Calculated properties

| Formula | System | Method | Remark | Result |
|---|---|---|---|---|
| α-cristobalite SiO2(101) surface with 4.9 single silanol groups per nm² | band of the O-H stretch of OH bonded to Hf and Si (one mode per cell) at the reacting site before the step Hf-O-H* + SiMe3(NMe2) → Hf-O-SiMe3* + HNMe2 (earlier: HfCl4 binds at O-H and loses Cl as HCl, then H2O replaces the grafted group's Cl with OH, releasing HCl (three times)), slab model with a cell area of 1.6 nm² | DFT-PBEsol | not checked against measurements | surface-normal component of the infrared intensity per cell 20 km/mol |
| hydroxylated α-Al2O3(0001), with 15.3 bridging OH per nm² | band of the rock of CH3 bonded to Si (mixed with the bend of OH bonded to two Al; the 2nd highest in wavenumber of 3 such; 2 modes per cell) at the reacting site after the step O-H* + O-SiMe2(NMe2)* → (O)2SiMe2* + HNMe2 (earlier: SiMe2(NMe2)2 binds at O-H and loses NMe2 as HNMe2), 1.4 nm² cell | r2SCAN+rVV10 | not checked against measurements; the product may have lower forms | surface-normal component of the infrared intensity per cell 8.5 km/mol |
| OH-terminated 4H-SiC(0001) (one OH per surface Si atom) | band of the Si-O stretch of OH bonded to Si (the higher in wavenumber of 2 such; one mode per cell) at the reacting site before the step O-H* + Hf(NMe2)4 → O-Hf(NMe2)3* + HNMe2, slab model with a cell area of 1.0 nm² | DFT-PBEsol | not checked against measurements; an idealized termination | surface-normal component of the infrared intensity per cell 190 km/mol |
| TiN(111) with the next N layer sites fully taken by O and one third of the O capped with H | band of the bend of OH bonded to three Ti (mixed with the symmetric Ti-O stretch of O bonded to three Ti; the higher in wavenumber of 2 such; 3 modes per cell), slab model with a cell area of 0.9 nm² | DFT-PBEsol | not checked against measurements; an idealized termination | surface-normal component of the infrared intensity per cell 0.0 km/mol |
| hydroxyl-terminated monoclinic HfO2(-111) with 2.3 terminal and 2.3 bridged OH per nm² | band of the bend of OH bonded to Al and Hf (mixed with the Al-C stretch of CH2 bonded to Al and C; the lower in wavenumber of 2 such; one mode per cell) at the reacting site after the step O-H* + AlEt3 → O-AlEt2* + C2H6, slab model with a cell area of 1.3 nm² | DFT-PBEsol | not checked against measurements; the product may have lower forms | surface-normal component of the infrared intensity per cell 0.3 km/mol |
| zinc-blende ZnS(110) with 1 ML of H2S (one per surface Zn), one-third dissociated into SH and H | band of the bend of SH bonded to three Zn (the higher in wavenumber of 2 such; one mode per cell) at the reacting site before the step S-H* + HfCl4 → S-HfCl3* + HCl, slab model with a cell area of 1.2 nm² | rev-vdW-DF2 | not checked against measurements | surface-normal component of the infrared intensity per cell 0.0 km/mol |
| OH/H-terminated AlN(10-10) (one OH on each surface Al, one H on each surface N) | band of the Al-O stretch of O bonded to Al and Hf (mixed with the Hf-O stretch of O bonded to Al and Hf; one mode per cell) at the reacting site after the step O-H* + Hf(NMe2)4 → O-Hf(NMe2)3* + HNMe2, slab model with a cell area of 0.9 nm² | DFT-PBEsol | not checked against measurements; the product may have lower forms | surface-normal component of the infrared intensity per cell 170 km/mol |
| β-Si3N4(0001) functionalized with OH at 6.0/nm² and NH at 6.0/nm² | band of the O-H stretch of OH bonded to Si (one mode per cell) at the reacting site after the step O-H* + HfCl4 → O-HfCl3* + HCl, slab model with a cell area of 1.5 nm² | rev-vdW-DF2 | not checked against measurements; the product may have lower forms | surface-normal component of the infrared intensity per cell 35 km/mol |
| bare Ru(0001) | band of the rock of CH3 bonded to N (mixed with the antisymmetric N-C stretch of CH3 bonded to N; the 3rd highest in wavenumber of 3 such; 2 modes per cell) at the reacting site before the step SiMe3* → SiMe2* + Me* (earlier: SiMe3(NMe2) dissociates at its bond to NMe2), 1.0 nm² cell | DFT-PBEsol | not checked against measurements | surface-normal component of the infrared intensity per cell 0.0 km/mol |
| otherwise H-covered Si(110) | band of the umbrella of SiH3 bonded to Si (mixed with the umbrella of SiH3 bonded to Ge; one mode per cell) at the reacting site after the step Si2H6(g) → SiH3* + SiH3* (at two bonded surface atoms (bare Si and bare Ge)), 1.3 nm² cell | DFT-PBEsol | not checked against measurements; the product may have lower forms; rough, from few k-points | infrared band strength per cell, summed over the two in-plane axes 3.8 km/mol |
| hydroxylated monoclinic ZrO2(001) slab carrying 7.5 bridging OH groups per square nanometer | band of the bend of OH bonded to two Zr (the 2nd highest in wavenumber of 3 such; 4 modes per cell) at the reacting site before the step O-H* + HfCl4 → O-HfCl3* + HCl, slab model with a cell area of 1.1 nm² | DFT-PBEsol | not checked against measurements | surface-normal component of the infrared intensity per cell 75 km/mol |
| fluorinated hexagonal La2O3(0001), with 15.0 F per nm² | band of the La-F stretch of F bonded to three La (mixed with the symmetric La-F stretch of F bonded to two La; antisymmetric La-F stretch of F bonded to three La; one mode per cell), slab model with a cell area of 1.2 nm² | rev-vdW-DF2 | not checked against measurements; one of several forms of this termination; less sure, as it couples to atoms that were held | surface-normal component of the infrared intensity per cell 9.4 km/mol |
| amorphous InGaZnO4 with 6.9 OH per nm² | band of the O-H stretch of OH bonded to Ga (one mode per cell) at the reacting site after the step O-SiH3* + H2O → O-SiH2(OH)* + H2 (earlier: SiH3(NiPr2) binds at O-H and loses NiPr2 as HNiPr2), 1.2 nm² cell | DFT-PBEsol | not checked against measurements; one small patch, and a learned potential made the glass; the product may have lower forms; rough, from few k-points | infrared band strength per cell, summed over the two in-plane axes 76 km/mol |
| bare (110)-oriented Mo | band of the symmetric Mo-F stretch of F bonded to three Mo (one mode per cell) at the reacting site before the step F* + SiMe3* → SiMe3F (earlier: SiMe3F dissociates at its bond to F), slab model with a cell area of 1.1 nm² | rev-vdW-DF2 | not checked against measurements | surface-normal component of the infrared intensity per cell 1.8 km/mol |
| bare (111)-oriented Rh | band of the rock of CH3 bonded to three Rh (2 modes per cell) at the reacting site after the step InMe3 → InMe2* + Me*, slab model with a cell area of 1.0 nm² | rev-vdW-DF2 | not checked against measurements; the product may have lower forms | surface-normal component of the infrared intensity per cell 0.0 km/mol |
| germanium (100)-(2×1) surface with one OH group and one hydrogen atom per dimer and the groups lined up on one side of the row | band of the N-C stretch of CH3 bonded to N (mixed with the C-C stretch of CH3 bonded to C; the lower in wavenumber of 2 such; one mode per cell) at the reacting site after the step O-H* + Hf(NEtMe)4 → O-Hf(NEtMe)3* + HNEtMe, slab model with a cell area of 1.3 nm² | DFT-PBEsol | not checked against measurements; the product may have lower forms; rough, from few k-points | infrared band strength per cell, summed over the two in-plane axes 59 km/mol |
| clean Si0.75Ge0.25(001)-(2×1) surface | band of the wag of PH2 bonded to Si (one mode per cell) at the reacting site after the step PH3(g) → PH2* + H* (at the two atoms of one dimer (bare Si and bare Si)), slab model with a cell area of 2.4 nm² | rev-vdW-DF2 | not checked against measurements; the product may have lower forms | surface-normal component of the infrared intensity per cell 1.5 km/mol |